Mn(SeO3)2 (manganese(IV) selenite) [P2_1/c, #14] by HSE06 (remark: the magnetic order is undecided) -> largest atomic moment 2.59 μB, magnetisation 0.00 T
GdBiO3 [P42/m] by r2SCAN (remark: the magnetic order is undecided) -> largest atomic moment 6.87 μB, magnetisation 0.00 T, lead of parallel spins over the best other order -2 meV per magnetic atom
Mn3Si2O(PO4)6 [R-3c, #167] by r2SCAN+U -> largest atomic moment 2.55 μB, magnetisation 0.00 T, lead of parallel spins over the best other order -7 meV per magnetic atom
Y5Mo2O12 [C2/m] by r2SCAN (remark: the magnetic order is undecided) -> largest atomic moment 0.20 μB, magnetisation 0.05 T, lead of parallel spins over the best other order 0.0 meV per magnetic atom